First-principles data

Compound & Case & Theory & Kinetic energy of the Ru along the normal (at 132.71 fs) [eV] & Kinetic energy of the Ru along the normal (at 177.47 fs) [eV] & Kinetic energy of the Ru along the normal (at 234.12 fs) [eV] \\
\hline
bare Ru(10-10) & recoil ejection of Ru from the surface, kick 50° from the outward normal at a random open azimuth to the Ru atom, which has 8 Ru-Ru bonds to the surface and is outermost, 0.92 nm² cell at 0 K, one trajectory after a recoil of 17.2 eV & r2SCAN molecular dynamics & 0.92 & 0.48 & 0.32 \\